crystal & space group & functional & result \\
\hline
NiCuGa4 & I4/mcm, #140 & r²SCAN & Ni 3d electron count per atom (filled states) 8.9; mean energy of the filled nickel 3d states measured from the Fermi level -2.29 eV; Cu 3d electron count per atom (filled states) 9.7; mean energy of the filled copper 3d states measured from the Fermi level -3.61 eV; Ga 4s electron count per atom (filled states) 1.2; mean energy of the filled gallium 4s states measured from the Fermi level -6.20 eV \\
Sc4GeBr6 & Pbam, #55 & r2SCAN+rVV10 & Sc 3d electron count per atom (filled states) 1.7; mean energy of the filled scandium 3d states measured from the Fermi level -3.01 eV; Ge 4s electron count per atom (filled states) 1.4; mean energy of the filled germanium 4s states measured from the Fermi level -9.10 eV; Ge 4p electron count per atom (filled states) 3.4; mean energy of the filled germanium 4p states measured from the Fermi level -2.45 eV \\